1. bare W(110), reaction W(CO)5* → W(CO)4* + CO* (further dissociation; following W(CO)6 → W(CO)5* + CO*; the grafted W is bonded to four W of the surface), 1.13 nm² cell: r²SCAN+rVV10 (remark: not checked against measurements) ΔE‡ (from the start of the path) 0.28 eV, energy barrier of the reverse step 0.01 eV
2. AlN(10-10) surface with one NH2 bonded to each topmost Al atom and one H to each topmost N atom, reaction N-AlEt2* + NH2 → N-AlEt(CH2CH2)* + NH3 (hydrogen abstraction by a radical; following N-H* + AlEt3 → N-AlEt2* + C2H6; the grafted Al is bonded to one N and one NH2 of the surface), calculated in a cell of 0.93 square nanometers: rev-vdW-DF2//r²SCAN+rVV10 (remark: not checked against measurements) Ea (from the adsorbed state) 0.15 eV, energy of the transition state with respect to the infinitely separated reactants -0.27 eV, E(TS) − E(adsorbed products) 0.86 eV, effective barrier with desorption included (largest climb from any state to a later one along the reaction path) 0.40 eV
3. LaAlO3 (amorphous), reaction Al-O + NH3 → Al-NH2 + H-O of one molecule with one Al-O bond, at a representative 1.81 Å Al–O bond, attacked Al coordinated by 4 O, leaving O by 2 Al and 2 La at 94°, 97° and 158° to the bond: r²SCAN on r²SCAN+rVV10 geometries (remark: barely checked against measurements; a learned potential made the glass; other bonds change too; probably about 0.2 eV too low, to judge by coupled cluster on molecules; the search is unsure in glasses with a metal; includes the molecule's move from another atom, where it may react more easily; the attacked bond doesn't fully break) activation energy relative to the molecule's lowest-energy state next to the bond 1.66 eV
4. amorphous SiO2 (4.1 F nm⁻²), etch step (*O)2SiF2 + CF3(g) → (*O)SiF2• + *OCF3 (CF3• breaking the Si-O back bond, from the O side; once the site has reacted with 1 HF), starting geometry around one Si atom: Si-F bonds of 1.56 and 1.57 Å, Si-O bonds of 1.60 and 1.60 Å, in a cell of 1.45 nm²: rev-vdW-DF2//r²SCAN+rVV10 (remark: r2SCAN+rVV10 missed its lab check on barriers; one patch of a glass that a learned potential made; one site of one small amorphous model; semilocal DFT tends to lower or remove radicals' barriers; the surface is metastable, as it has a lower form) intrinsic activation energy (relative to the adsorbed reactant) 3.26 eV, Eb,rev 2.08 eV, overall energy barrier (largest energy rise from any state to any later state) 3.26 eV
5. clean GaN (10-10), reaction N2H4(g) → N2H3* + H* (dissociative adsorption; N2H3 goes to the Ga atom and H to the N atom) at two top atoms that face each other across a trough (bare Ga and bare N), cell cross-section 1.32 nm² parallel to the surface: HSE06-D3(BJ)//r²SCAN+rVV10 (remark: r2SCAN+rVV10 missed its lab check on barriers) activation barrier from the adsorbed state 0.16 eV, TS energy vs. separated reactants -1.94 eV, energy barrier of the reverse step 0.65 eV
6. otherwise clean GaAs(111)B-2×2, reaction C(CH3)3* → H* + CH2C(CH3)2(g) (β-hydride elimination; the group's β H atom goes to the As atom that bore the alkyl) at two atoms of one trimer (As-C(CH3)3 and bare As), cell cross-section 1.66 nm² parallel to the surface: r²SCAN+rVV10 (remark: not checked against measurements; other bonds change too) ΔE‡ (from the start of the path) 1.31 eV, reverse activation barrier measured from the adsorbed final state 0.48 eV
7. In-adatom-stabilized clean InN(0001)-(2×2) surface, reaction SiH2Cl2(g) → SiH2Cl* + Cl* (dissociative adsorption; SiH2Cl goes to the In adatom and Cl to the In rest atom) at an adatom and the nearest rest atom (bare In and bare In), cell cross-section 1.30 nm² parallel to the surface: rev-vdW-DF2//r²SCAN+rVV10 (remark: r2SCAN+rVV10 missed its lab check on barriers; a lower path may exist; its electronic state is in doubt; the path was followed in a higher electronic state) activation barrier from the adsorbed state 0.58 eV, TS energy vs. separated reactants 0.12 eV, energy barrier of the reverse step 1.70 eV, overall activation energy, largest rise from any state to a later one 0.58 eV
8. β-Si3N4(0001) slab with 6.0 NH2 and 6.0 NH surface sites per nm², reaction N-H* + B(OiPr)3 → N-B(OiPr)2* + iPrOH (first ligand exchange), calculated in a cell of 1.50 square nanometers: r²SCAN+rVV10 (remark: this method missed its lab check on barriers; a higher saddle may lie on the way) Ea (from the adsorbed state) 1.42 eV, energy of the transition state with respect to the infinitely separated reactants 0.62 eV, E(TS) − E(adsorbed products) 1.16 eV, effective barrier with desorption included (largest climb from any state to a later one along the reaction path) 1.42 eV
9. 5-fold site on the ScF3(100) surface, ligand transfer F* + Al(CH3)3 → CH3* + AlF(CH3)2, which hands CH3 to a top Sc atom (originally bonded to 5 F), simulation cell with a 1.62 nm² cross-section parallel to the surface: rev-vdW-DF2//r²SCAN+rVV10 (remark: r2SCAN+rVV10 missed its lab check on barriers; a lower path may exist; no saddle was found) intrinsic activation energy (relative to the adsorbed reactant) 2.20 eV
10. amorphous Si2N2O with NH2, OH and NH surface densities of 1.7, 3.4 and 3.4 nm⁻², respectively, etch step (*NH)(*O)SiF2 + HF(g) + NH3(g) → (*NH)SiF3 + *OH + NH3(g) (HF breaking the Si-O back bond, with NH3 as the proton's relay; once the site has reacted with 1 HF), reacting Si with initial Si–F 1.58, 1.60 Å, Si–O 1.62 Å and Si–N 1.68 Å, 1.62 Å bond cleaved, 1.18 nm² supercell: rev-vdW-DF2//r²SCAN+rVV10 (remark: r2SCAN+rVV10 missed its lab check on barriers; a higher saddle may lie on the way; a proton is already shared or passed in the adsorbed state; its edge-sharing tetrahedra may be unusually reactive; one patch of a glass that a learned potential made; one site of one small amorphous model; the surface is metastable, as it has a lower form) energy barrier from the adsorbed reactants to the transition state 1.66 eV
11. H/Si(110) at a coverage of one H on every top-layer Si atom, etch step (*Si)(*SiH)2Si(OCH3) + HF(g) → (*Si)(*SiH)SiF(OCH3) + *SiH2 (HF breaking the Si-Si chain bond), computational cell spanning 1.25 nm² in the surface plane: HSE06-D3(BJ)//r²SCAN+rVV10 with a ωB97M-V cluster correction (remark: r2SCAN+rVV10 missed its lab check on barriers) energy barrier from the adsorbed reactants to the transition state 1.98 eV, ETS (relative to separated reactants) 1.69 eV, Ea (reverse) 2.01 eV
12. defective α-AlF3(01-12) surface with one AlF3 added as an ad-unit, ligand transfer F* + Zn(CH3)2 → CH3* + ZnF(CH3), which hands CH3 to the added Al atom (originally bonded to 5 F), simulation cell with a 1.92 nm² cross-section parallel to the surface: RPBE//r²SCAN+rVV10 (remark: r2SCAN+rVV10 missed its lab check on barriers) intrinsic activation energy (relative to the adsorbed reactant) 0.55 eV, ETS relative to the separated reactants 0.91 eV, reverse reaction barrier with the products still adsorbed 1.07 eV